Simulation summary

HfIr2In (I4/mmm), (100) surface, 4.3 Å film by r2SCAN → work function Φ 4.34 eV
ZrCoGe (001) (P4/nmm, no. 129), 6.4-Å-thick slab by PBEsol → work function Φ 3.06 eV
Ca2MgRh3 (10-10) (P63/mmc, no. 194), 4.7-Å-thick slab by r2SCAN+rVV10 → work function Φ 2.84 eV
Sr3ZnIn (001) (Cmcm, no. 63), 8.5-Å-thick slab by HSE06 → work function Φ 2.94 eV
TiS (titanium monosulfide) (P63/mmc, no. 194), (11-20) surface plane, 11.2-Å-thick slab by r2SCAN → work function Φ 3.75 eV
CaAu2Al (100) (Pnma, no. 62), 3.7-Å-thick slab by LDA → work function Φ 3.71 eV
CrNiP (Pnma), (001) surface, 10.0 Å film by HSE06 (remark: not the ground state; doubtful) → work function Φ 4.41 eV
GdCuCd (10-10) (P-62m, no. 189), 12.8-Å-thick slab by r2SCAN → work function Φ 3.22 eV
Mg4Rh5Zn (P4/mmm), (110) surface, 6.5 Å film by r2SCAN+SOC → work function Φ 4.43 eV
Mg3Au2Ag2 (R-3m), (11-20) surface, 9.2 Å film by TASK → work function Φ 3.78 eV
BiSb2GaSe6, Cd substituting for Ga in a sheet, 1 in 4 by LDA (remark: doubtful) → work function Φ 5.55 eV
Zr2NbBi (110) (P4/mmm, no. 123), 12.9-Å-thick slab by HSE03 → work function Φ 4.06 eV
MoVS3Se (Pm, no. 6), two-dimensional structure, 2-layer by LDA (remark: doubtful) → work function Φ 5.89 eV
ScTiGe4 (010) (Amm2, no. 38), 5.6-Å-thick slab by PBEsol → work function Φ 4.32 eV
Au9Sn (C2/m), (100) surface, 4.7 Å film by r2SCAN → work function Φ 5.36 eV
MgNi5, slab cut parallel to the (010) plane, around 11 Å in thickness by LDA → work function Φ 5.20 eV